DFT results

| crystal | space group | method | theoretical least direct gap by G0W0 with spin-orbit coupling [eV] | theoretical excess of the least direct gap over the band gap by G0W0 with spin-orbit coupling [eV] |
|---|---|---|---|---|
| Sr2GeSe4 | Ama2 | G0W0 from r2SCAN (with r2SCAN's spin-orbit coupling added) | 3.30 | 0.07 |